interstitial O in amorphous InGaZnO4 of low density (4.75 g/cm³), at a site where it rests at charge 0 as a peroxide ion, with O bonded to Zn at 1.95 Å, In at 2.15 Å, and O bonded to Zn at 2.12 Å, In at 2.29 Å, In at 2.31 Å, Fermi level at the conduction band minimum, against ½O2 | HSE (remark: a learned potential made the glass; not checked against measurements, and a related check on crystals missed; a single hole may be bound too weakly; one site in one model) | formation energy at charge -1: 0.06 eV
CH2C(C)CH2 on Mo(111) | optB88-vdW//rev-vdW-DF2 (remark: the same calculation in rev-vdW-DF2 missed its lab check) | formation energy referenced to gas-phase CH4 and H2: 2.96 eV
RuCl(CO)3 adsorbate on RuAl(100), Al-terminated | rev-vdW-DF2 (remark: this method missed its lab check; some starts fell apart, so it may be short-lived) | formation energy relative to Ru(s), CH4(g), H2O(g), HCl(g) and H2(g): 2.75 eV
Ta(HBr)NBr4 adsorbed on the N-terminated (10-11) surface of ε-TaN | optB88-vdW//rev-vdW-DF2 (remark: the same calculation in rev-vdW-DF2 missed its lab check) | reaction energy to form it from solid tantalum and gaseous HBr, NH3 and H2: -8.11 eV
adsorbed PO on the Ni-terminated (100) surface of δ-Ni2Si (axis convention b < a < c) | r²SCAN+rVV10//rev-vdW-DF2 (remark: the same calculation in rev-vdW-DF2 missed its lab check) | ΔE_form with H2O, PH3 and H2 gases as the energy reference: -1.11 eV
CH3CH2C adsorbed on Si-terminated C54-TiSi2(111) | optB88-vdW//rev-vdW-DF2 (remark: the same calculation in rev-vdW-DF2 missed its lab check) | formation energy referenced to gas-phase CH4 and H2: 2.38 eV
nitrogen-on-oxygen substitutional defect in amorphous indium-gallium-zinc oxide (In:Ga:Zn molar ratio of 3:1:1), at an O site originally bonded to Ga at 2.00 Å, In at 2.19 Å, In at 2.32 Å, In at 2.34 Å, Fermi level at the conduction band minimum, against ½N2 and ½O2 | HISS (remark: a learned potential made the glass; not checked against measurements, and a related check on crystals missed; one site in one model) | formation energy at charge +1: 6.27 eV | formation energy at charge -1: 4.01 eV
CC(O)O on Rh(211) | r²SCAN+rVV10//rev-vdW-DF2 (remark: the same calculation in rev-vdW-DF2 missed its lab check; the slab's lower magnetic state isn't used) | ΔE_form with CH4, H2O and H2 gases as the energy reference: 2.78 eV
HfI/HfSi(210) (Si termination, lattice parameters b < c < a) | RPBE//rev-vdW-DF2 (remark: the same calculation in rev-vdW-DF2 missed its lab check) | energy of formation from Hf(s), HI(g) and H2(g): -0.92 eV
cyclo[CH2CH2CHCHCH] adsorbed on Al-terminated Al3Ti(110) | rev-vdW-DF2 (remark: this method missed its lab check) | formation energy referenced to gas-phase CH4 and H2: 4.65 eV
Ta(CH3O)3 adsorbate on Al3Ta(110), Al-terminated | r²SCAN+rVV10//rev-vdW-DF2 (remark: the same calculation in rev-vdW-DF2 missed its lab check) | reaction energy to form it from solid tantalum and gaseous CH4, H2O and H2: -0.23 eV
SiH2Cl adsorbed on the Si-terminated (112) surface of tetragonal MoSi2 | RPBE//rev-vdW-DF2 (remark: the same calculation in rev-vdW-DF2 missed its lab check; some starts fell apart, so it may be short-lived) | ΔE_form with SiH4, HCl and H2 gases as the energy reference: -1.16 eV
CH2OH on Ru(10-15) | RPBE//rev-vdW-DF2 (remark: the same calculation in rev-vdW-DF2 missed its lab check) | ΔE_form with CH4, H2O and H2 gases as the energy reference: 1.15 eV
an interstitial N2 molecule in amorphous In-Ga-Zn oxide (In:Ga:Zn = 4:2:3), at a site beside a void where it rests at charge 0 as an N2 molecule, with N bonded to Zn at 2.23 Å, and N bonded to Zn at 2.36 Å, Fermi level at the conduction band minimum, against N2 gas | HSE (remark: a learned potential made the glass; not checked against measurements; without dispersion; one site in one model) | formation energy at charge 0: 1.80 eV
+2 charged peroxide defect (self-trapped holes) in amorphous indium gallium zinc oxide (In:Ga:Zn = 3:1:2), on atoms within a few Å of an O site at the top of the valence band, originally bonded to Ga at 1.97 Å, Zn at 1.97 Å, Zn at 2.01 Å, Zn at 2.03 Å, Fermi level at the conduction band minimum, against the perfect film | HSE (remark: a learned potential made the glass; not checked against measurements, and a related check on crystals missed; one site in one model) | formation energy at charge +2: 2.70 eV
atomic B adsorbed on Ru/Si-terminated CsCl-type RuSi(110) | rev-vdW-DF2 (remark: this method missed its lab check) | formation energy referenced to gas-phase BH3 and H2: -0.20 eV
CH3NH adsorbate on TaSi2(10-12), Si-terminated | RPBE//rev-vdW-DF2 (remark: the same calculation in rev-vdW-DF2 missed its lab check) | ΔE_form with CH4, NH3 and H2 gases as the energy reference: 0.42 eV
fluorine-on-oxygen substitutional defect in amorphous indium-gallium-zinc oxide (In:Ga:Zn molar ratio of 3:2:1), at an O site originally bonded to Zn at 2.01 Å, In at 2.04 Å, In at 2.10 Å, Fermi level at the conduction band minimum, against ½F2 and ½O2 | HISS (remark: a learned potential made the glass; not checked against measurements; one site in one model) | formation energy at charge +1: -1.25 eV | formation energy at charge -1: -0.27 eV
Ni(CH2CHCH2) adsorbed on Al/Ni-terminated NiAl(110) | r²SCAN+rVV10//rev-vdW-DF2 (remark: the same calculation in rev-vdW-DF2 missed its lab check) | energy of formation from Ni(s), CH4(g) and H2(g): 3.36 eV
Al(CH3CH(CH2)CH3)F adsorbed on Al-terminated γ-TiAl(110) | optB88-vdW//rev-vdW-DF2 (remark: the same calculation in rev-vdW-DF2 missed its lab check) | reaction energy to form it from solid aluminum and gaseous CH4, HF and H2: -0.49 eV
CH3CC on Co(0001) | rev-vdW-DF2 (remark: this method missed its lab check) | formation energy referenced to gas-phase CH4 and H2: 2.79 eV
SiH3SiH2SiH2 adsorbate on Si-terminated RhSi(011) with the MnP structure (lattice axes b < a < c) | optB88-vdW//rev-vdW-DF2 (remark: the same calculation in rev-vdW-DF2 missed its lab check) | formation energy referenced to gas-phase SiH4 and H2: -1.54 eV
fluorine-on-oxygen substitutional defect in amorphous indium-gallium-zinc oxide (In:Ga:Zn molar ratio of 2:1:1), at an O site originally bonded to Ga at 1.87 Å, In at 2.05 Å, In at 2.14 Å, Fermi level at the conduction band minimum, against ½F2 and ½O2 | HSE06 (relaxed in HSE06) (remark: a learned potential made the glass; not checked against measurements; one site in one model) | formation energy at charge +1: -0.41 eV
a Si vacancy near the interface of SiO2 on Si(111), 0.9 Å into the Si from interface 1, at a site bonded to 1 O + 3 Si, Fermi level at the VBM of Si, against Si | r²SCAN (remark: one site in one model; not checked against measurements) | formation energy of the defect with charge q = -1: 4.00 eV
N on O's site in amorphous In-Ga-Zn oxide (In:Ga:Zn = 2:2:1), at an O site originally bonded to Ga at 1.86 Å, In at 2.09 Å, In at 2.23 Å, Fermi level at the conduction band minimum, against ½N2 and ½O2 | HSE06 (relaxed in HSE06) (remark: a learned potential made the glass; not checked against measurements, and a related check on crystals missed; one site in one model; includes a lasting rearrangement of the glass) | formation energy at charge +1: 5.62 eV
oxygen vacancy near the a-Al2O3/a-In3GaZn2O8 interface, 5.2 Å into the amorphous In3GaZn2O8 from interface 2, at a site bonded to 2 In + 2 Zn, Fermi level at the VBM of amorphous In3GaZn2O8, against O2 molecules | HISS (remark: one site in one model; a lower structure may be missing; not checked against measurements) | formation energy of the defect with charge q = +2: -2.17 eV
single O2 molecule in an interstitial position in amorphous 1:2 In-Ga oxide, at a site beside a void where it rests at charge 0 as a triplet O2 molecule, with O bonded to no metal, and O bonded to no metal, Fermi level at the conduction band minimum, against O2 gas | HSE (remark: a learned potential made the glass; not checked against measurements, and a related check on crystals missed; without dispersion; one site in one model) | formation energy at charge 0: 1.20 eV | formation energy at charge -1: 0.70 eV
interstitial H near the interface of nitrided SiO2 on 4H-SiC(11-20), 1.5 Å into the amorphous SiO2 from interface 2, bonded to 1 N at charge +1, bonded to 1 Si at charge -1, Fermi level at the VBM of 4H-SiC, against H2 molecules | HISS (remark: one site in one model; the defect moves or rebonds away from this site; not checked against measurements) | formation energy of the defect with charge q = 0: 2.13 eV
V_N near the Si3N4/Al0.25Ga0.75N interface on the polar faces of Al0.25Ga0.75N, 4.0 Å into the amorphous Si3N4 from interface 2, the N face, (000-1), of Al0.25Ga0.75N against Si3N4, at a site bonded to 3 Si, Fermi level at the VBM of Al0.25Ga0.75N, against N2 molecules | HSE (remark: one site in one model; the defect moves or rebonds away from this site; not checked against measurements) | formation energy of the defect with charge q = -1: 5.71 eV
SiF2N(CH3)2 adsorbate on NiSi2(111), Si-terminated | optB88-vdW//rev-vdW-DF2 (remark: the same calculation in rev-vdW-DF2 missed its lab check) | formation energy, gas references CH4, NH3, SiH4, HF and H2: -2.20 eV
PtCl adsorbed on Si-terminated PtSi(011) (axes b < a < c) | rev-vdW-DF2 (remark: this method missed its lab check) | energy of formation from Pt(s), HCl(g) and H2(g): -0.68 eV
intact O2 molecule in the interstitial space of amorphous In–Ga–Zn oxide (In/Ga/Zn = 5/1/6), mean over sites beside voids, Fermi level at the conduction band minimum, against O2 gas | HISS (remark: a learned potential made the glass; not checked against measurements, and a related check on crystals missed; without dispersion) | formation energy at charge 0: 1.19 eV | formation energy at charge -1: 0.01 eV | formation energy at charge -2: -0.70 eV